Simulation summary

formula, symmetry, system, theory, remark, electron effective mass [electron masses]
ordered CuGa₂AsSe₁.₅S₀.₅, "C2, #5", -, r2SCAN+D3(BJ), -, 0.07
CsAgH₂I₄, "I422, #97", -, HSE06 hybrid DFT, -, 0.30
ordered Al₀.₂Ga₀.₈N, "I4/m, #87", -, r2SCAN meta-GGA, doubtful, 0.27
BeZn₄SSe₄, "R3m, #160", -, HSE12s, -, 0.18
Ca₂LaBiO₆, "R3̄, #148", -, HISS, doubtful, 0.81
Sr₂As₂O₂TeSe₂, "C2/m, #12", -, DFT (PBEsol), doubtful, 0.25
ordered In₀.₂Al₀.₈N, "Imm2, #44", -, r2SCAN meta-GGA, -, 0.30
ordered AlP₀.₂As₀.₈, "R3m, #160", -, DFT (PBEsol), -, 0.32
Cd3Hg2Te5, Imm2, -, HSE06 hybrid DFT, -, 0.06
YAgOTe, "R3̄m, #166", -, TASK, -, 0.41
Mo₃S₅Te, "Cm, #8", -, mBEEF, -, 0.81
Bi3InSe3Te3, R3m, -, vdW-DF-cx, -, 0.19
MgAl₂TiO₆, "R3, #146", -, r2SCAN meta-GGA, doubtful, 4.44
InGa4P2As3, I-4m2, -, HLE16, -, 0.07
Sn₃SeS₅, "R3, #146", -, r2SCAN meta-GGA, -, 0.42
Ca4PI5, C2/m, -, HSE06 hybrid DFT, doubtful, 0.62
SnSi₆C₇, "I4̄m2, #119", -, r2SCAN meta-GGA, doubtful, 0.36
HfSi₅C₆, "R3, #146", -, GFN1-xTB (tight binding), doubtful, 5.30
NaBaAs, "P6₃/mmc, #194", -, r2SCAN meta-GGA, doubtful: the gap is so narrow that the bands may be inverted, 0.12
Li₂CaMgBr₆, "R3, #146", -, r2SCAN+D3(BJ), -, 0.35
CaMg₂AsP, "P3m1, #156", 1/1 superlattice, MGGAC, -, 0.43
Cs2KInBr4, P2/m, -, DFT-LDA, -, 0.57
ordered Ba₀.₂₅Sr₀.₇₅IBr, "Pm, #6", -, rev-vdW-DF2, -, 0.49
Li₂BaHfO₄, "I4̄2m, #121", -, DFT (PBEsol), -, 0.55
AuGaSTe, Cc, -, OFR2, -, 0.30
Rb₂CaCd₂Te₄, "C2/m, #12", -, PBEsol+D3, -, 0.18
InB3AsBi3, Amm2, -, HISS, doubtful: the gap is so narrow that the bands may be inverted, 0.04
MgHg2Zn3S6, Cm, -, r2SCAN meta-GGA, -, 0.17
Mg₂Cd₃ZnSe₆, "C222, #21", -, GLLB-SC, -, 0.16
CsRb2Au3As2, R-3m, -, SCAN, -, 0.34
HgSnS, "P3m1, #156", -, r2SCAN meta-GGA, doubtful: the gap is so narrow that the bands may be inverted, 0.24
RbCsAg2Au2P2, C2, -, rev-vdW-DF2, -, 0.26